Computed values

second TS of F⁻-induced Sn–O bond scission in aqueous Sn(OH)3-OSn(OH)3 (a molecular model of SnO2), 3 further explicit waters, etchant at 1 mol/L, a path on which the metal first binds the new group; at this point: Sn-O breaks / B3LYP-D4/C-PCM / Sn(central)–O(leaving) bond length 3.182 Å / modulus of the imaginary frequency ω_i 51 cm-1
first intermediate in the aqueous cleavage of the Sn-O bond of SnF3-OSi(OH)3 (a cluster model of a silicate of Sn) by HCl, 3 further explicit waters, etchant at 1 mol/L, its parts already together, a path on which the metal first binds the new group; at this point: with the bond whole and a new group other than water on the metal / B3LYP-D4/C-PCM / Sn(central)–O(leaving) bond length 2.016 Å / length of the new Sn-Cl bond 2.397 Å / entering group–reaction centre–leaving group bond angle 94 deg